{"formula": "bare Cu(111)", "case": "band of the scissor of CH2 bonded to C and S (one mode per cell) at the reacting site after the step EtSH → SEt* + H* (EtSH dissociates at a bond to H), 0.9 nm² cell", "xc": "r²SCAN+rVV10", "remark": "such values missed their lab check in r2SCAN+rVV10; the product may have lower forms", "harmonic frequency ω [cm⁻¹]": 1440}
{"formula": "α-cristobalite SiO2(101) at a coverage of 4.9 NH2 nm⁻²", "case": "band of the rock of NH2 bonded to Si (4 modes per cell) at the reacting site after the step N-H* + HfCl4 → N-HfCl3* + HCl, cell area 1.6 nm²", "xc": "PBEsol", "remark": "such values missed their lab check in r2SCAN+rVV10; one of several forms of this termination; the product may have lower forms; less sure, as it couples to atoms that were held", "harmonic vibrational frequency (intensity-weighted average) [cm⁻¹]": 847}
{"formula": "β-Si3N4", "sg": "#176", "case": "Al dopant on a Si site paired with Si on the N site (Al(Si)–Si(N)), charge +2, C1 symmetry, local vibrational mode: the 2nd highest of 3, mostly of atoms other than the defect's Al, in a phonon gap", "xc": "PBEsol at r²SCAN's lattice", "remark": "its lab check passed, but had no case like this", "harmonic frequency ω [cm⁻¹]": 769}
{"formula": "OH/H-terminated Ge(100)-(2×1) (one of each per dimer, all OH on the same side of the dimer row)", "case": "band of the Hf-N stretch of N bonded to two C and Hf (mixed with the rock of CH3 bonded to N; 2 modes per cell) at the reacting site after the step O-H* + Hf(NMe2)4 → O-Hf(NMe2)3* + HNMe2, cell area 1.3 nm²", "xc": "r²SCAN+rVV10", "remark": "the product may have lower forms", "harmonic vibrational frequency (intensity-weighted average) [cm⁻¹]": 514, "harmonic vibrational frequency upon H-to-D isotopic substitution [cm⁻¹]": 454}